r2SCAN+rVV10 gives dicobalt hexacarbonyl tert-butylacetylene adsorbed on bare hexagonal La2O3(0001) (coverage 0.83 per nm², intact) (remark: not checked against measurements) a ΔE_ads (negative means binding) of -1.71 eV. HSE06-D3//r2SCAN+rVV10 gives B2H6 on α-cristobalite SiO2 (101) with 4.9 F per square nanometre (coverage 0.61 per nm², intact) (remark: not checked against measurements) a ΔE_ads (negative means binding) of -0.27 eV. optB88-vdW//rev-vdW-DF2 predicts that Ir(CH2CHCH2)(CO)3 on O/Ir(111) at an O precoverage of 7.4 atoms/nm² (1.61 nm² cell) (remark: the same calculation in rev-vdW-DF2 missed its lab check on clean surfaces; a ligand is bound by another atom than usual; an adsorbed state may be short-lived) has a binding energy to the surface (negative if bound) of -2.45 eV. r2SCAN+rVV10//rev-vdW-DF2 gives AlClI2 adsorbed on Al-terminated Ni2Al3(10-11) (remark: the same calculation in rev-vdW-DF2 missed its lab check) a binding energy to the surface (negative if bound) of -2.94 eV and a formation energy relative to Al(s), HCl(g), HI(g) and H2(g) of -5.87 eV. rev-vdW-DF2//r2SCAN+rVV10 predicts that Zr(NEtMe)4 adsorbed on hydroxylated wurtzite ZnO(0001), with 5.6 bridging OH per nm² (coverage 0.69 per nm², intact) (remark: not checked against measurements; partly dissociated, with a bond stretched by over 18%; the slab has an unscreened polarization field; a bond of the surface opens) has a ΔE_ads (negative means binding) of -2.24 eV. r2SCAN+rVV10//rev-vdW-DF2 predicts that SiHCl3 adsorbed on Si-terminated tetragonal WSi2(112) precovered with 14.5 Si per nm² (1.24 nm² cell) (remark: the same calculation in rev-vdW-DF2 missed its lab check on clean surfaces; an adsorbed state may be short-lived; the search may have missed a lower arrangement of the layer) has a binding energy to the surface (negative if bound) of -0.43 eV and a ΔE_ads relative to the clean surface (positive = weaker adsorption) of -0.02 eV. rev-vdW-DF2 gives Si3H8_ad on the CoSi(100) facet terminated by both Co and Si and already bearing CH2CHCH2 at a surface density of 3.4 nm⁻² (1.17 nm² cell) (remark: this method missed its lab check on clean surfaces; the layer rearranges into a higher form than its reference, and a lower one may exist; it may split as it lands) a binding energy to the surface (negative if bound) of -1.65 eV. rev-vdW-DF2 predicts that Si2H6 adsorbed on Si-terminated MnP-type RhSi(011) (axes b < a < c) precovered with 4.4 CH2CHCH2 per nm² (1.58 nm² cell) (remark: this method missed its lab check on clean surfaces; an adsorbed state may be short-lived) has a binding energy to the surface (negative if bound) of -0.36 eV. HSE06-D3//r2SCAN+rVV10 predicts that MoF6 adsorbed on fluorinated rutile SnO2(110), with 4.7 terminal F and 4.7 bridging F per nm² (coverage 0.78 per nm², intact) (remark: not checked against measurements; depends on the slab's thickness) has a ΔE_ads (negative means binding) of -0.39 eV. optB88-vdW//rev-vdW-DF2 gives SiH2I2 adsorbed on Si-terminated IrSi(011) (axes b < a < c) precovered with 2.5 CH2CHCH2 per nm² (1.57 nm² cell) (remark: the same calculation in rev-vdW-DF2 missed its lab check on clean surfaces; it may split as it lands) a binding energy to the surface (negative if bound) of -0.60 eV. rev-vdW-DF2 gives CuI on copper-covered, Al-terminated θ-CuAl2(001) (Cu coverage 21.9 nm⁻²) (1.46 nm² cell) (remark: this method missed its lab check on clean surfaces; the surface itself rearranges; the layer rearranges into a lower form than its reference; an adsorbed state may be short-lived; it may split as it lands; the layer has a lower arrangement that the search missed; the layer is metastable) a binding energy to the surface (negative if bound) of -3.36 eV. r2SCAN+rVV10 gives O2 on clean Ag(111) (coverage 0.87 per nm², intact) (remark: this method missed its lab check) a ΔE_ads (negative means binding) of -0.25 eV. r2SCAN+rVV10//rev-vdW-DF2 predicts that MoCl5 on Si-terminated Mo3Si(110) with 7.4 Cl atoms per nm² preadsorbed (1.35 nm² cell) (remark: the same calculation in rev-vdW-DF2 missed its lab check on clean surfaces; the layer rearranges into a higher form than its reference, and a lower one may exist) has a binding energy to the surface (negative if bound) of -1.23 eV. r2SCAN+rVV10 gives adsorbed NbCl5 on clean CoSi2(111) with a Si–Co–Si triple layer as the outermost layer (coverage 0.91 per nm², intact) (remark: not checked against measurements; partly dissociated, with a bond stretched by over 18%; at best metastable, as a reacted form is lower in r2SCAN+rVV10) a ΔE_ads (negative means binding) of -2.05 eV. RPBE//rev-vdW-DF2 predicts that CH3 adsorbed on Rh(211) precovered with 9.4 CO per nm² (1.07 nm² cell) (remark: the same calculation in rev-vdW-DF2 missed its lab check on clean surfaces; the layer rearranges into a higher form than its reference, and a lower one may exist) has a binding energy to the surface (negative if bound) of -0.59 eV and a ΔE_ads relative to the clean surface (positive = weaker adsorption) of 1.29 eV. ωB97M-V//r2SCAN+rVV10 gives ZrCp(NMe2)3 adsorbed on Si0.5Ge0.5(100), with OH on each dimer's Si and H on its Ge, on alternate sides of the row (coverage 0.82 per nm², intact) (remark: not checked against measurements; one random arrangement of the alloy; at best metastable, as a reacted form is lower in r2SCAN+rVV10) a ΔE_ads (negative means binding) of -1.26 eV.